DFT results

compound; symmetry; case; functional; remark; result
V2NbTa2C5 (vanadium niobium tantalum carbide); R-3m; point defect Ge_C (next to 3 Nb and 3 V), site fraction 1/20; HSEsol; doubtful: the cells may differ in a second way, such as a distortion that only some of them made, so their differences needn't come from the stated change; density of states within about 0.4 eV of the Fermi energy 0.241 states/eV per atom
BaCu2Al3 intermetallic; P6/mmm; neutral point defect Al_i, 36-atom host supercell; r2SCAN; doubtful: a label or description may not fit the structure that was computed; density of states within about 0.4 eV of the Fermi energy 0.315 states/eV per atom
HfTi2B4 (hafnium titanium boride); Immm; vanadium dopant on a titanium site, site fraction 1/10; r2SCAN; -; density of states within about 0.4 eV of the Fermi energy 0.300 states/eV per atom
La2ZnGe (lanthanum zinc germanide); Fm-3m; neutral point defect V_La, 32-atom host supercell; r2SCAN; doubtful: the average over energy may be far from the value at the Fermi level itself, and can even change the other way; density of states within about 0.4 eV of the Fermi energy 0.671 states/eV per atom
Zr3Ti4As4 (zirconium titanium arsenide); Immm; point defect Ge_As (8-fold site), 8.33% Ge-doped; HSE06; -; density of states within about 0.4 eV of the Fermi energy 0.452 states/eV per atom
Ti8FeCo7 intermetallic; Fd-3m; widely separated impurity pair; BEEF-vdW; -; "density of states within about 0.4 eV of the Fermi energy 0.958 states/eV per atom; spin polarization near EF 31.15 %; M_tot per cell 12.49 Bohr magnetons; largest atomic spin magnetic moment 1.022 Bohr magnetons"
Ta4AlC3 MAX phase; -; -; TM; -; density of states within about 0.4 eV of the Fermi energy 0.320 states/eV per atom
InNiBi intermetallic; F-43m; point defect Pt_Ni, site fraction 1/8; PBEsol; -; density of states within about 0.4 eV of the Fermi energy 0.456 states/eV per atom
SrCa6Mg2 intermetallic; P4/mmm; point defect Y_Ca (site 2 of 3), site fraction 1/24; PBEsol; -; density of states within about 0.4 eV of the Fermi energy 1.170 states/eV per atom
Ag3Cu intermetallic; P4/nmm; -; LDA; -; density of states within about 0.4 eV of the Fermi energy 0.283 states/eV per atom
Sr2RuCo3Ge4 (strontium ruthenium cobalt germanide); C222; point defect Al_Ge (next to 4 Co), site fraction 1/12; HSE06; -; density of states within about 0.4 eV of the Fermi energy 0.312 states/eV per atom
PtTeSe4; P-1; -; optB88-vdW; -; density of states within about 0.4 eV of the Fermi energy 0.392 states/eV per atom
CoCu7; I4/mmm; neutral Co-on-Cu antisite (site 3 of 3), 32-atom cell; PBEsol; doubtful; "density of states within about 0.4 eV of the Fermi energy 0.714 states/eV per atom; spin polarization near EF -28.51 %; M_tot per cell 3.868 Bohr magnetons; largest atomic spin magnetic moment 1.550 Bohr magnetons"
TiCo2Al2 intermetallic; I4/mmm; -; rev-vdW-DF2; -; "density of states within about 0.4 eV of the Fermi energy 0.968 states/eV per atom; spin polarization near EF -30.33 %; largest atomic spin magnetic moment 1.232 Bohr magnetons"
Y3SeS2; P-3m1; -; HSE06; -; density of states within about 0.4 eV of the Fermi energy 0.425 states/eV per atom
Hf3VSe6Te2; Pm; -; rVV10; -; "density of states within about 0.4 eV of the Fermi energy 0.415 states/eV per atom; spin polarization near EF 60.76 %; arithmetic mean of the Voigt and Reuss shear moduli 19.65 GPa; Hill Young's modulus EH 49.36 GPa; largest atomic spin magnetic moment 1.479 Bohr magnetons; Poisson's ratio from the Hill-averaged bulk and shear moduli 0.256"
AlB2-type VB2; -; point defect W_V, site fraction 1/8; HSE12s; -; density of states within about 0.4 eV of the Fermi energy 0.269 states/eV per atom
Cr3Si; Pm-3n; Ge substituting for Cr, 1 in 24; revTPSS; -; density of states within about 0.4 eV of the Fermi energy 0.721 states/eV per atom
Zr3RhNiAuZn3; P3; -; PBEsol; -; density of states within about 0.4 eV of the Fermi energy 0.640 states/eV per atom
HfTi4Te10; P-3m1; -; HISS; -; density of states within about 0.4 eV of the Fermi energy 0.253 states/eV per atom
Ti8CO4; P-4m2; -; GFN1-xTB (tight binding); -; density of states within about 0.4 eV of the Fermi energy 2.159 states/eV per atom
Zr2FePd9 intermetallic; P4/mmm; -; PBEsol; -; "density of states within about 0.4 eV of the Fermi energy 0.495 states/eV per atom; spin polarization near EF -33.29 %; largest atomic spin magnetic moment 3.450 Bohr magnetons"
Sr2Rh2Ga3 intermetallic; C2/m; point defect Ir_Rh, site fraction 1/8; PBEsol; doubtful: the cells may differ in a second way, such as a distortion that only some of them made, so their differences needn't come from the stated change; density of states within about 0.4 eV of the Fermi energy 0.436 states/eV per atom
Ca2GaBi4 intermetallic; I4/mmm; neutral point defect Ca_Bi, 28-atom host supercell; HSE06; -; density of states within about 0.4 eV of the Fermi energy 0.323 states/eV per atom